Simulation summary

Crystal & Space group & Theory & Remark & Formation energy from the elements [eV per atom] \\
\hline
triclinic C$_{30}$H$_{20}$OS & P$\bar{1}$ & TM & doubtful: it includes the strain energy of another functional's geometry & -0.02 \\
orthorhombic Ag$_{8}$In$_{2}$SnPbSb$_{4}$ & Cmmm & LDA & - & 0.21 \\
Pt3TiTeSe7 & Cm & r2SCAN+D3(BJ) & - & -0.59 \\
tetragonal ZrPd$_{5}$Zn & P4/mmm & r²SCAN & - & -0.61 \\
monoclinic V$_{6}$CSe$_{2}$ & C2/m & r²SCAN & - & -0.46 \\
IrFeBi2O8 & Cmmm & GGA-PBEsol & doubtful & -0.98 \\
RhAgCuAl5 & P3m1 & GGA-PBEsol & - & -0.31 \\
monoclinic Mo$_{4}$S$_{6}$TeSe & Pm & PET-MAD-S 1.6 (machine-learned potential) & doubtful: it includes the strain energy of another functional's geometry & -0.86 \\
hexagonal Pd$_{2}$Al & P6$_{3}$/mmc & vdW-DF-cx & doubtful: it includes the strain energy of another functional's geometry & -0.76 \\
monoclinic Ba$_{4}$PtSeI$_{2}$ & P2/m & MACE-MPA-0 (machine-learned potential) & - & -1.48 \\
rhombohedral SrLa$_{2}$SnO$_{6}$ & R3 & MACE-MPA-0 (machine-learned potential) & - & -2.94 \\
tetragonal MoPd$_{4}$ & I4/mmm & PET-MAD-S 1.6 (machine-learned potential) & - & -0.06 \\
Li6PO5F & F-43m & HSE & - & -2.39 \\
monoclinic Ba$_{2}$AgB$_{2}$O$_{6}$ & C2/m & LAK & doubtful: it includes the strain energy of another functional's geometry & -2.54 \\
orthorhombic ZrNbAl$_{6}$ & Amm2 & HSE & doubtful: it includes the strain energy of another functional's geometry & -0.41 \\
tetragonal Ti$_{3}$Au$_{5}$ & P4/mmm & WC & doubtful: it includes the strain energy of another functional's geometry & -0.45 \\